First-principles data

According to hybrid DFT (HSE06), U2BiN2 (I4/mmm) has a D(E) averaged from about 0.2 eV below to about 0.2 eV above EF of 0.518 states/eV per atom, a spin polarisation of the electronic states near the Fermi level of 55.58 % and a highest spin magnetic moment among all atomic sites of 1.384 Bohr magnetons. At the rMS-RPBEl level, CaRu4Sn6(001) surface (I-42m) (4.9 Å thin film) (remark: doubtful) shows a D(E) averaged from about 0.2 eV below to about 0.2 eV above EF of 1.064 states/eV per atom.